Computed values

r2SCAN+rVV10 and r2SCAN predicts that β-Hg(IO3)2 has an effective mass of the hole polaron of 7.9 m₀.
r2SCAN+rVV10 and r2SCAN predicts that ordered Hg0.25Zn0.75Se (Pmn21) has an effective mass of the hole polaron of 0.72 m₀.
DFT (r2SCAN) gives Tl2TiO3 (Pnma) an effective mass of the hole polaron of 11 m₀.
DFT (r2SCAN) gives InVO4-III an effective mass of the hole polaron of 3.3 m₀.
r2SCAN+rVV10 and r2SCAN gives Zn3InAlSe6 (R3) an effective mass of the hole polaron of 0.95 m₀.
r2SCAN+rVV10 and r2SCAN predicts that SrMg5Bi4 (P-3m1) has an effective mass of the hole polaron of 0.22 m₀.
r2SCAN+rVV10 and r2SCAN gives SiSeS (Cmmm) an effective mass of the hole polaron of 1.8 m₀.
r2SCAN+rVV10 and r2SCAN gives Ba2SrCaS4 (P2/m) an effective mass of the hole polaron of 1.6 m₀.
DFT (r2SCAN) predicts that Mg2ZnMoN4 (I-42m) has an effective mass of the hole polaron of 1.7 m₀.
r2SCAN+rVV10 and r2SCAN gives BaZnOTe (P63mc) an effective mass of the hole polaron of 1.1 m₀.
DFT (r2SCAN) predicts that CuCdGaS3 (Cm) has an effective mass of the hole polaron of 0.91 m₀.
r2SCAN+rVV10 and r2SCAN predicts that HfZr2Se6 (P-3m1) has an effective mass of the hole polaron of 0.87 m₀.
DFT (r2SCAN) gives Ca2TeO5 (C2/c) an effective mass of the hole polaron of 6.2 m₀.
r2SCAN+rVV10 and r2SCAN predicts that CdBeTe2 (I-42d) has an effective mass of the hole polaron of 0.53 m₀.
r2SCAN+rVV10 and r2SCAN gives Ba3Al2S6 (C2/c) an effective mass of the hole polaron of 3.8 m₀.
r2SCAN+rVV10 and r2SCAN predicts that Zn3TeSe2 (Cc) has an effective mass of the hole polaron of 0.56 m₀.
r2SCAN+rVV10 and r2SCAN gives AgSbS3 (R-3) an effective mass of the hole polaron of 0.90 m₀.
DFT (r2SCAN) gives LiAlSe2 (Pna21) an effective mass of the hole polaron of 1.7 m₀.
DFT (r2SCAN) predicts that Cu2Al2SeS3 (C2) has an effective mass of the hole polaron of 1.2 m₀.
DFT (r2SCAN) predicts that Ga2GeO4F2 (Pnma) has an effective mass of the hole polaron of 11 m₀.
r2SCAN+rVV10 and r2SCAN gives Ba2Sr2BiSbO (I4mm) an effective mass of the hole polaron of 0.35 m₀.
DFT (r2SCAN) predicts that ZnBe2Te3 (Cc) has an effective mass of the hole polaron of 0.49 m₀.
DFT (r2SCAN) predicts that MgBeSi2As4 (I-4) has an effective mass of the hole polaron of 0.54 m₀.
DFT (r2SCAN) gives Zr3N4 (Pnma) an effective mass of the hole polaron of 1.1 m₀.
DFT (r2SCAN) predicts that Ag2Ga2SeS3 (C2) has an effective mass of the hole polaron of 0.76 m₀.
DFT (r2SCAN) gives triclinic Ag2Mo2O7 an effective mass of the hole polaron of 10 m₀.
r2SCAN+rVV10 and r2SCAN gives YAlSe3 (Ama2) an effective mass of the hole polaron of 1.5 m₀.
DFT (r2SCAN) predicts that HgBeSe2 (Pna21) has an effective mass of the hole polaron of 0.93 m₀.
DFT (r2SCAN) gives Ba3Rh2WO9 (P63/mmc) an effective mass of the hole polaron of 7.1 m₀.
DFT (r2SCAN) predicts that Zr2ON2 (P1) has an effective mass of the hole polaron of 2.7 m₀.
DFT (r2SCAN) gives InP4N7 (Pmn21) an effective mass of the hole polaron of 5.3 m₀.
DFT (r2SCAN) gives Ca3Mg2Cu2P4 (P-3m1) an effective mass of the hole polaron of 0.35 m₀.